amorphous SiO2 with 2.1 OSiMe3 and 2.1 OH per nm², recoil ejection of Si(CH3)3 from the surface, kick along the outward normal to the group Si(CH3)3 as a whole, which has 1 Si-O bond to the surface and whose Si lies 2.09 Å below the highest atom, 1.45 nm² cell at 0 K; r²SCAN+rVV10 on r²SCAN geometries (remark: not checked against measurements; a learned potential made the glass); single-point removal energy of neutral Si(CH3)3 with no geometry optimization 6.39 eV
bixbyite In2O3 (space group Ia-3), Li on In's site, charge 0, C2 symmetry, atom: the defect's O, with 1 O, 1 Li and 2 In as neighbours; r2SCAN; largest principal self-force constant with all other atoms frozen 20.5 eV/Å²; self-force constant along the middle principal axis with the rest of the lattice frozen 6.21 eV/Å²; on-site IFC (softest axis, other atoms fixed) 5.37 eV/Å²
CCCH2CHC(O)O + O → CCCH2CC(O)O + OH reaction with all species adsorbed on Ir(100); rev-vdW-DF2; transition-state C–H bond length for the bond being broken 1.49 angstrom; TS H···O distance (bond formation) 1.16 angstrom; abs(ν_imag) at the TS, rigid slab 1190 cm^-1; Bader charge on the adsorbate in the transition state (net) -1.61 e; zero-point energy correction to the forward activation energy -0.17 eV
hexagonal La2O3 (space group P-3m1), Co on La's site, charge -2, spin 1, about C1 symmetry, nucleus: La with 7 O at 2.36 to 2.74 Å and 1 Co at 3.08 Å, 3.08 Å from the atom with the most spin; PBEsol on HSE06 geometries; net unpaired spin inside the atomic Voronoi polyhedron -0.018 electrons
SiO2 on strained Si0.5Ge0.5(001), lattice-matched in-plane to Si, Si dangling bond (backed by two Si and one Ge, a centre of the Pb family) near the interface, 0.9 Å into the Si0.5Ge0.5 from interface 1, total charge 0, reaction: Si-H + HF → Si-F + H2; HISS (remark: one path at one site in one model; the products have a lower arrangement; not checked against measurements); barrier height for the reverse reaction 2.11 eV; total-energy change from initial to final state -0.37 eV
amorphous In-Ga-Zn-O (In:Ga:Zn = 1:3:2), O atom (bonded to 2 Ga and 1 Zn; 3.08 Å from the defect) at an O vacancy (charge 0; the missing O was bonded to 2 In and 2 Zn; nearest metals Zn at 1.4 Å, In at 1.8 Å, Zn at 2.3 Å, In at 3.1 Å and Zn at 3.2 Å); r2SCAN (remark: such values missed their lab check; a learned potential made the glass); ¹⁷O quadrupolar coupling constant C_Q 5.32 MHz; EFG asymmetry parameter η 0.33
P at the coincidence interface of Cu(111) with Al-terminated wurtzite AlN(0001), substituting on the most open Cu site, one solute atom per 0.72 nm², matched at 13:9 surface cells, rotated by 13.9°, AlN strained by -2.2% and -2.2%; r2SCAN (remark: not checked against measurements; an idealized interface, with no sites tried inside the AlN); segregation energy relative to a substitutional site in bulk Cu (negative = favorable segregation) -0.34 eV
gaseous ZnMe(CH2tBu), name: methyl(neopentyl)zinc; G0W0@ωB97X-D3(BJ)//ωB97X-D3(BJ) (remark: not checked against measurements); electron binding energy of occupied level 2, numbered downward from the highest with degenerate levels taken together 11.0 eV; electron binding energy of occupied level 3, numbered downward from the highest with degenerate levels taken together 11.3 eV; electron binding energy of occupied level 4, numbered downward from the highest with degenerate levels taken together 11.9 eV; electron binding energy of occupied level 5, numbered downward from the highest with degenerate levels taken together 12.7 eV; electron binding energy of occupied level 6, numbered downward from the highest with degenerate levels taken together 13.0 eV; electron binding energy of occupied level 7, numbered downward from the highest with degenerate levels taken together 13.4 eV
WSSe homobilayer with atomic sequence S-W-Se-Se-W-S from the bottom, on the sliding pathway from AbA BcB to AbA CaC, under -4% biaxial strain, stacking listed bottom to top, anions in uppercase; r²SCAN+rVV10 (remark: not checked against measurements); shear domain wall energy γDW from the Frenkel-Kontorova model 0.939 eV/nm; tensile domain-wall energy per unit length in the FK model 1.480 eV/nm; tensile soliton width (Frenkel-Kontorova model) 8.84 nm
cubic rocksalt (B1) AlN with lithium and phosphorus substituting 8.33% and 8.33% of the cations, respectively, cell and ions relaxed to zero stress, single Al40Li4P4N48 SQS cell; r²SCAN+rVV10; average Bader charge of Al 2.54 e; average Bader charge of P 3.13 e; average Bader charge of Li 0.88 e; average Bader charge of N -2.45 e
initially bare diamond(100), with symmetric dimers (2×1), after adsorbing 7.9 Cl per nm², 1.01 nm² cell; HSE06//r²SCAN+rVV10 (remark: r2SCAN+rVV10 missed its lab check on level shifts; r2SCAN+rVV10's magnetism here may be an artefact); Ev of the slab's upper half relative to E_vac -7.08 eV; lowest empty level of the top half of the slab, measured from vacuum -3.59 eV
2H-AlN, Ca-for-Al substitution neighboring a C-for-N substitution, charge 0, atom: Al with 3 N at 1.86 to 1.88 Å and 1 C at 1.94 Å, 1.9 Å from the defect; r2SCAN; Al Bader charge q (ground state) 2.37 e; Bader charge difference Δq of Al (defective minus pristine crystal) -0.03 e
interstitial O near the interface of Al2O3 on Ga-terminated GaAs(001), 2.4 Å into the GaAs from interface 2, the lower cation-terminated (001) face of GaAs against Al2O3, bonded to 1 As + 1 Ga at charge 0, bonded to 4 Ga at charge -2; HSE06 (remark: one site in one model; its depth differs with its charge; this method missed its lab check); isotropic HFCC (75As) of the atom with the largest spin population, charge state -1 185.8 MHz
CoSi (space group P2_13), randomly located oxygen interstitial defects (O_i), 12.0 per 100 host sites, ferromagnetic initial configuration; PBEsol (remark: a cell changed shape, which a film might not allow; not fully relaxed); average local moment magnitude 0.02 μB; max. abs. site magnetic moment 0.63 μB
Si2N2O (space group Cmc21), B on Si's site next to C on N's site, charge -1, spin 1/2, about C1 symmetry, nucleus: Si with 1 O at 1.63 Å, 2 N at 1.72 to 1.75 Å and 1 C at 1.81 Å, 1.81 Å from the atom with the most spin; HSE06 (remark: the isotropic part lacks core polarization); A_iso(²⁹Si) 42.4 MHz; ²⁹Si anisotropic hyperfine parameter b (with A∥ = a + 2b) -1.84 MHz
monoclinic ZrO2 (space group P21/c), N on O's site next to Ti on Zr's site, charge +2, spin 1/2, on the O site with 3 Zr at a mean 2.09 Å, about C1 symmetry, nucleus: Ti with 6 O at 1.92 to 2.28 Å and 1 N at 2.02 Å, part of the defect, 2.02 Å from the atom with the most spin; HSE06 (remark: transition-metal guests' couplings missed their lab check; much of the isotropic part may be the PAW potential's error; the orbital term is left out, and may be large); ⁴⁷Ti principal hyperfine coupling constant (smallest in magnitude) 0.23 MHz; intermediate-magnitude principal value of the ⁴⁷Ti hyperfine tensor 1.38 MHz; largest-magnitude principal value of the ⁴⁷Ti hyperfine tensor 1.96 MHz; core contribution to A_iso(⁴⁷Ti) -2.44 MHz
elementary step N(CH3)3* + * → CH3N(CH2)CH3* + H* on NiAl(100) with Al termination; r²SCAN+rVV10//rev-vdW-DF2 (remark: not checked against measurements); energy change of the surface reaction, each species adsorbed on its own -0.79 eV
excess nitrogen atom in a-W4N, averaged over supercells, no ZPE correction; RPBE on rescaled r²SCAN geometries (remark: not checked against measurements; the glass itself settled at a site, which makes this unsure; the glass itself settled at a saddle, which makes this unsure; exchange with the host's own atoms wasn't searched, and may be easier; for H in metallic glasses such barriers are mostly above the measured ones; a learned potential made the glass); activation energy of the diffusion coefficient 1.98 eV
TiSi2 (space group Fddd), Ar interstitial defect, lowest-energy site, Ar kicks out Si and occupies its site, Ar coordinated by 5 Ti and 10 Si, host Si displaced off-lattice; r2SCAN; Bader charge on Ar -0.23 e; argon atomic volume V from Bader partitioning 15.8 Å3
NbAs (space group I41md), free-standing 0.68 nm thick (112) film, 6 atomic layers, unlike faces with the top one Nb-terminated, with 3.2 H atoms/nm² adsorbed in an ordered layer on the top face; PBEsol on rescaled r²SCAN geometries (remark: functionals differ widely on its moments); maximum atomic magnetic moment 0.22 μB; lowest signed atom-resolved magnetic moment (positive along the largest moment) 0.00 μB; summed site magnetic moments Σm_i per 13-atom cell 0.60 μB
amorphous In-Ga-Zn-O (In:Ga:Zn = 3:2:1), H atom (neighbours In at 1.80 Å (which has 5 O); nearest O at 2.49 and 2.54 Å) at interstitial H (charge -1; as H on metal; nearest metals In at 1.8 Å, Ga at 2.4 Å, Ga at 2.9 Å, In at 2.9 Å and Zn at 3.0 Å); HSE06 on r²SCAN geometries (remark: such values missed their lab check, which had only other elements; a learned potential made the glass; usually not the lowest form at this charge); ²H C_Q 0.045 MHz; EFG asymmetry parameter η 0.27
a-InGaO (In:Ga = 2:1), O atom (bonded to 4 In; 2.94 Å from the defect) at interstitial H (charge +1; as a hydroxyl; nearest metals In at 2.3 Å, In at 2.6 Å, In at 2.7 Å, In at 2.7 Å and Ga at 3.0 Å); r2SCAN (remark: not checked against measurements; a learned potential made the glass; without the cell's charged background, about 0.2 eV higher per unit of positive charge; with the core hole its sign may differ); initial-state O 1s binding energy relative to the average for oxygen in the defect-free film 0.00 eV; ΔEB(O 1s, initial state) with respect to the same site in the defect-free cell 0.02 eV
Ga3AlP4 (space group P-43m), Pt-for-Ga substitution, chemically ordered alloy, growth conditions giving the lowest formation energy, Δμ(Pt) = -1.29 eV, Δμ(Ga) = -0.5 eV with respect to elemental Pt and Ga; r²SCAN with HSE06 band edges (remark: not checked against measurements); E_form at the VBM (q = +2) 2.07 eV; E_form at the VBM (q = +1) 2.12 eV; E_form at the VBM (q = 0) 2.72 eV; E_form at the VBM (q = -1) 3.89 eV; E_form at the VBM (q = -2) 5.42 eV; E_form at the VBM (q = -3) 7.66 eV
a-InZnO (In:Zn = 1:1), Zn atom (neighbours O at 1.89, 1.97 and 2.06 Å; H at 1.60 Å; nearest metal Zn at 2.80 Å; 1.6 Å from the defect) at interstitial H (charge -1; as H on metal; nearest metals Zn at 1.6 Å, In at 2.0 Å, Zn at 2.4 Å, Zn at 2.7 Å and Zn at 3.1 Å); LAK on r²SCAN geometries (remark: such values missed their lab check; a learned potential made the glass; usually not the lowest form at this charge; includes a lasting rearrangement of the glass; the sign means little, as η is near 1); ⁶⁷Zn NMR quadrupolar coupling parameter C_Q -19.3 MHz; EFG asymmetry parameter η 0.98
HfC(111) surface (space group Fm-3m), 16.1 Å thick slab with Hf- and C-terminated faces, cleaved between planes 1.34 Å apart, relaxed in a (1×1) surface cell; r2SCAN (remark: r2SCAN probably overstates the clean faces' magnetism; may depend on the slab's thickness); electron work function (on the side cut with Hf outermost) 3.69 eV; electron work function (on the side cut with C outermost) 5.51 eV
HfZrO4 (space group Pc), vacancy on the O sublattice neighboring a La-for-Hf substitution, polar orthorhombic phase, Hf and Zr in alternate (001) planes, charge +2, spin 1/2, on the O site with 2 Hf and 1 Zr at a mean 2.11 Å, about C1 symmetry, nucleus: Zr with 7 O at 2.05 to 2.23 Å, 3.16 Å from the atom with the most spin; PBEsol on HSE06 geometries (remark: the defect's images may have set the spin's place; the isotropic part lacks core polarization); Zr-91 spin-dipolar hyperfine constant A_dip (A∥ = A_iso + 2A_dip) -0.35 MHz
Ge–H bond of Ge(SiH3)3–H, a SiGe cluster model, cleaved by HF2⁻ with NH4⁺ in water, microsolvated by 3 additional H2O, c(preassociated etchant) = 1 mol/L, direct path without an adduct; B3LYP-D4/C-PCM (remark: this method missed its lab check; ωB97M-V's barriers for Ge and SiGe are far above those from measured etch rates); free energy difference at 25 °C between the two points that fix the ωB97M-V barrier (upper minus lower) 136.7 kJ mol⁻¹
V2N (space group P-31m), Ir migration by the interstitial mechanism; RPBE on r²SCAN geometries (remark: not checked against measurements); Em in the (001) plane 2.67 eV; upper-bound activation energy for migration in three dimensions 3.18 eV; transition-state solution energy of Ir, highest saddle, vs. elemental bulk Ir 7.03 eV
(0001) surface of β-Si3N4 covered with NH2 (6.0 nm⁻²) and NH (6.0 nm⁻²), reaction N-H* + As(NMe2)3 → N-As(NMe2)2* + HNMe2 (first ligand exchange), A_cell = 1.50 nm²; HSE06-D3(BJ)//r²SCAN+rVV10 with a ωB97M-V cluster correction (remark: not checked against measurements; includes a rearrangement after desorption); ΔE for desorption of the volatile product -1.28 eV
amorphous In-Ga-Zn-O (In:Ga:Zn = 1:2:1), O atom (bonded to 2 Ga and 1 Zn; 2.65 Å from the defect) at interstitial H (charge -1; as H on metal; nearest metals Ga at 1.5 Å, Zn at 2.3 Å, Ga at 3.1 Å, Ga at 3.2 Å and Ga at 3.2 Å); r2SCAN (remark: such values missed their lab check; a learned potential made the glass; usually not the lowest form at this charge); ¹⁷O quadrupolar coupling constant C_Q 5.50 MHz; EFG asymmetry parameter η 0.34
gaseous HfFCl3, name: trichlorofluorohafnium; binary-encounter-Bethe (BEB) theory on G0W0 levels//ωB97X-D3(BJ) (remark: not checked against measurements); electron-impact total ionization cross section (TICS) at 15 eV 1.41 Å²; electron-impact total ionization cross section (TICS) at 20 eV 4.99 Å²; electron-impact total ionization cross section (TICS) at 30 eV 9.77 Å²; electron-impact total ionization cross section (TICS) at 50 eV 13.6 Å²; electron-impact total ionization cross section (TICS) at 70 eV 14.5 Å²; electron-impact total ionization cross section (TICS) at 100 eV 14.2 Å²
SrHfO3 (perovskite, 8 f.u.) with 1 Mg-for-Hf and 1 W-for-Hf substitutions, lowest-energy config. found, stress = 0, SG P-1, pseudocubic a ≤ b ≤ c; LDA (remark: not checked against measurements); a 4.007 angstrom; unit cell parameter b 4.011 angstrom; c-axis length 4.015 angstrom; cell volume divided by the number of formula units 64.52 Å3; average M–X–M angle between connected octahedra 157.3 deg; maximum angular distortion of the unit cell from 90° 0.3 deg